{"compound": "CH3C(O)NCH2* + O* → CH3C(O)NCH* + OH* on Rh(111)", "method": "rev-vdW-DF2", "remark": "not checked against measurements", "surface reaction energy ΔE, each adsorbate in its own cell [eV]": 0.38}
{"compound": "gaseous EtCp", "system": "name: ethylcyclopentadienyl radical", "method": "binary-encounter-Bethe (BEB) theory on Hartree-Fock orbitals with an ωB97M-V threshold", "remark": "not checked against measurements; its ionization threshold is unsure", "total ionization cross section at an incident electron energy of 8 eV [Å²]": 0.0137, "total ionization cross section at an incident electron energy of 10 eV [Å²]": 0.498, "total ionization cross section at an incident electron energy of 12 eV [Å²]": 1.10, "total ionization cross section at an incident electron energy of 15 eV [Å²]": 2.40, "total ionization cross section at an incident electron energy of 20 eV [Å²]": 5.66, "total ionization cross section at an incident electron energy of 30 eV [Å²]": 10.7}
{"compound": "near-interface O dangling bond back-bonded to two Hf for amorphous HfO2 on monolayer WS2", "system": "depth in a-HfO2 = 1.4 Å, relative to interface 2", "method": "TASK", "remark": "one site in one model; shallow levels aren't counted", "q (stable for all EF in the 1L-WS2 gap) [e]": -1}
{"compound": "polar orthorhombic (Pca21) Hf0.5Zr0.5O2 with La on 3.12% of the cation sites and Ta on 3.12% of the cation sites", "system": "stress-free, one quasi-random Hf15Zr15LaTaO64 cell", "method": "r2SCAN+rVV10", "volume per cation site [Å³]": 33.81, "average anion off-centering along the polar direction, relative to the fluorite sites [angstrom]": 0.285}
{"compound": "Ti substituting for Al at the Σ3 (112)[1-10] symmetric tilt grain boundary in CsCl-type IrAl", "system": "one solute atom per 0.88 nm²", "method": "PBEsol", "remark": "not checked against measurements", "Rice-Wang strengthening energy per solute atom (positive = strengthening, negative = embrittling), solute left at its as-cleaved site [eV]": 0.41}
{"compound": "β-Si3N4(0001) surface with OH and NH densities of 6.0 and 6.0 nm⁻², respectively", "system": "reaction O-H* + HfCp(OMe)3 → O-Hf(C5H5)(OMe)2* + MeOH (HfCp(OMe)3 = (cyclopentadienyl)trimethoxohafnium), 1.50 nm² supercell, gas pressure 10 Pa", "method": "transition-state theory on rev-vdW-DF2//r2SCAN+rVV10", "remark": "not checked against measurements; the slab has a lower form", "kB T² d ln k_des/dT for the gaseous product at 250 °C [eV]": 0.46, "log10(k_des/s⁻¹) of the gaseous product at 250 °C": 13.0}
{"compound": "rutile-phase TiO2 containing 2 La in place of Ti and 1 vacant O site per 8 formula units", "system": "single-domain (110) film at 0 K, biaxial strain of +2%, lowest-energy atomic arrangement found, space group P1, ideal rutile basis with a ≤ b, constant-strain values", "method": "LDA", "remark": "the same calculation in r2SCAN+rVV10 missed its lab check; the rutile cell is partly reconstructed; for one orientation of the dopants; undoped rutile TiO2 comes out much too soft", "secant permittivity along the film normal between ±1 MV/cm": 13.5, "electric-field-induced polarisation normal to the film plane at 1 MV/cm [μC/cm²]": 1.11, "stored energy density U (E = 1 MV/cm, out of plane) [J/cm³]": 0.55}
{"compound": "α-quartz silica", "system": "Mg-H pair (Mg_Si–H_i), M_tot = 1 μ_B at q = +2, M_tot = 0 μ_B at q = +1", "method": "r2SCAN", "remark": "it has rearranged away from the named sites; the same atoms are lower as another defect; one charge would lose its carrier to a band; from an extrapolated curve; such values missed their lab check", "Franck–Condon energy EFC in final charge state +2, from the ground-state geometry of initial charge state +1 [eV]": 1.11, "Huang–Rhys factor on the q = +2 potential energy surface, starting from the q = +1 structure": 29}